Computed values

vdW-DF3-opt1 predicts that As substituting for Ge in PdNiGe (space group P4/nmm) (1 in 8) has a ΔE_sub of 0.6 eV.
PET-OMat-S (machine-learned potential) predicts that a Ta-on-W substitution (12-fold site) in TiW (space group R3, #146) (1/16 substitution) has a ΔE_sub of 0.1 eV.
r2SCAN+D3(BJ) predicts that Sn substituting for Te (next to 1 Ti and 2 Zr) in ZrTiTe4 (space group P2/m) (1 in 16) has a ΔE_sub of 2.2 eV.
mBEEF gives a Ge-on-Pt substitution in CuAu-type NiPt (1/16 substitution) (remark: doubtful: it includes the strain energy of another functional's geometry) a ΔE_sub of -1.7 eV.
r2SCAN meta-GGA gives a Cl-on-B substitution in Ta3B2 (space group P4/mbm, #127) (1/12 substitution) a ΔE_sub of 4.0 eV.
r2SCAN+SOC predicts that a Ga-on-Au substitution in Ti3AuH3 (space group Pm-3n, #223) (1/4 substitution) has a ΔE_sub of 0.3 eV.
PET-MAD-S 1.6 (machine-learned potential) predicts that an Au-on-Pd substitution in beta-PdCu (1/16 substitution) has a ΔE_sub of 0.1 eV.
optB88-vdW gives Hf substituting for Zr in ZrRuNiIn (space group F-43m) (1 in 8) (remark: doubtful: it includes the strain energy of another functional's geometry) a ΔE_sub of -0.1 eV.